{"compound": "SrCaSnPbTe₄", "space_group": "P2/m", "method": "GGA-PBEsol", "calculated minimum vertical band gap [eV]": 1.138}
{"compound": "Au₂Sn₃Pb", "space_group": "Pn-3m", "method": "GGA-PBEsol", "remark": "doubtful", "average DOS within approximately ±0.4 eV of the Fermi level [states/eV per atom]": 0.564}
{"compound": "TaV₂Ni₆Hg₃", "space_group": "Cmmm", "method": "r²SCAN+rVV10", "average DOS within approximately ±0.4 eV of the Fermi level [states/eV per atom]": 0.794}
{"compound": "GaAlN₂", "space_group": "Cm", "method": "LDA", "directional harmonic mean hole mass ⟨1/mh*⟩⁻¹ [m_e]": 0.585}
{"compound": "Cu4SnSb", "space_group": "P4mm", "method": "OFR2", "formation energy per atom [eV/atom]": 0.02}
{"compound": "chalcostibite copper antimony disulfide", "space_group": "Pnma", "system": "-3.6% uniaxial strain along [010], other dimensions held", "method": "GGA-PBEsol", "CBM effective mass [m_e]": 0.89}
{"compound": "SrCd5", "space_group": "F-43m", "method": "GGA-PBEsol", "remark": "without LO-TO splitting", "ω_max(Γ) [cm^-1]": 175}
{"compound": "Mg₂Hf₂Ti", "space_group": "I4/mmm", "method": "PET-OMat-S (machine-learned potential)", "stiffness matrix element C44 [GPa]": 56.78, "ν (Hill average)": 0.262, "polycrystalline longitudinal sound velocity [km s⁻¹]": 4.000, "polycrystalline shear wave velocity [km s⁻¹]": 2.272, "Debye temperature from elastic wave velocities [K]": 271.5}
{"compound": "bromellite (beryllium oxide)", "system": "+3.6% shear strain between [11-20] and [1-100]", "method": "HSE", "calculated minimum vertical band gap [eV]": 9.554, "energy relative to the unstrained structure [meV per atom]": 4.641, "shear stress [GPa]": 6.038, "experiment": "unstrained BeO (P63mc): band gap 10.5 eV"}
{"compound": "Cs₂HfClBr₅", "space_group": "I4mm", "method": "WC", "calculated Eg [eV]": 3.13}
{"compound": "SrZn₂Te₃", "space_group": "P-3m1", "method": "GGA-PBEsol", "average DOS within approximately ±0.2 eV of the Fermi level [states/eV per atom]": 0.252, "arithmetic mean of the Voigt and Reuss shear moduli [GPa]": 20.61, "Hill Young's modulus EH [GPa]": 54.50, "stiffness matrix element C11 [GPa]": 72.67, "stiffness matrix element C12 [GPa]": 40.95, "stiffness matrix element C13 [GPa]": 35.55}
{"compound": "Ba₃As₂Bi", "space_group": "P-62m", "method": "HSE", "calculated minimum vertical band gap [eV]": 1.025}